Calculated properties

## HfTaSe [P4/nmm, tetragonal]
DFT-r2SCAN results
ΔH_f: -0.86 eV/atom

## CoZrI5Br [C2/m, monoclinic]
r2SCAN+U results
ρ: 4.22 g/cc
formation energy with respect to competing phases: 35 meV per atom

## Li2MnO2 [P-3m1]
r2SCAN+rVV10 results
largest site-resolved magnetic moment: 4.21 μ_B
saturation magnetisation μ_0M_s: 0.00 T
energy change from FM to the most stable non-FM ordering: -35 meV per magnetic atom

## Rb2CoCl6 [Fm-3m, cubic]
r2SCAN+U results
remark: the magnetic order is undecided
total magnetic moment per atom: 0.11 μB/atom

## Na2MoSiF6 [Fm-3m, cubic]
r2SCAN+U results
total magnetic moment per atom: 0.00 μB/atom

## KCa2CuO2Cl3 [Amm2, orthorhombic]
DFT-r2SCAN results
total magnetic moment per atom: 0.00 μB/atom

## CuMnInTe3 [Cm]
DFT-r2SCAN results
largest site-resolved magnetic moment: 4.34 μ_B
saturation magnetisation μ_0M_s: 0.00 T
energy change from FM to the most stable non-FM ordering: -35 meV per magnetic atom

## alpha-Mg3Bi2 [P-3m1]
r2SCAN+rVV10 results
ρ: 5.91 g/cc
formation energy with respect to competing phases: -75 meV per atom
cohesive energy: 2.42 eV/atom
measured: density 5.945 g/cm³ (298 K)